Task: estimate the r²SCAN result for La2Ir3PdAs4 [P-4m2, tetragonal].
Answer: occupation n_4d per Pd atom 9.2, band center ε_4d − EF of occupied Pd states -3.47 eV, occupation n_4s per As atom 1.5, band center ε_4s − EF of occupied As states -12.05 eV, occupation n_4p per As atom 3.4 and band center ε_4p − EF of occupied As states -4.50 eV

Task: estimate the r²SCAN result for Yb2Au [Pnma].
Answer: L* 82, a* (CIELAB colour) -1, CIELAB b* -2 and metric chroma C*ab 2

Q: What does r2SCAN+rVV10 give for C18H12Dy2O14 [P-1, triclinic]?
A: The shear modulus G is 13.7 GPa, the modulus of elasticity in tension is 36.3 GPa, the Poisson ratio is 0.33, the crystal density is 2.64 g/cm3, the bulk modulus is 25.7 GPa and the universal elastic anisotropy (AU) is 4.7.

Task: estimate the r²SCAN result for MnAl2Si [P63/mmc, hexagonal] (remark: With all its spins parallel, the crystal lies 12 meV per spin above this order in r2SCAN, which is far less than in the model. So its spins don't follow the model, and none of these values can be relied on).
Answer: avg. spin mag. moment per Mn (own + induced) 0.62 Bohr magnetons

Task: estimate the r²SCAN result for Sc3MnNi8 [R3m, rhombohedral].
Answer: Sc 3d projected DOS at the Fermi level (states/eV per Sc atom) 0.38, Mn 3d projected DOS at the Fermi level (states/eV per Mn atom) 0.27 and Ni 3d projected DOS at the Fermi level (states/eV per Ni atom) 0.55

Task: estimate the r2SCAN + SOC result for Na2LiP3O9·4H2O [P-1].
Answer: spin splitting of the valence band 0.00 meV, valence-band spin-splitting constant 0.00 eV Å, conduction-band spin splitting 0.00 meV and conduction band spin splitting parameter αc 0.00 eV Å

Q: What does r²SCAN give for ZrRh4Zn2Ge [P4/mmm, tetragonal]?
A: The L* is 78, the a* (CIELAB colour) is -2, the CIELAB b* is -1 and the metric chroma C*ab is 2.

Task: estimate the r²SCAN result for Zr3Mn2In [P4/mmm, tetragonal].
Answer: largest magnetic moment from the spin density integrated over an atomic sphere 3.77 Bohr magnetons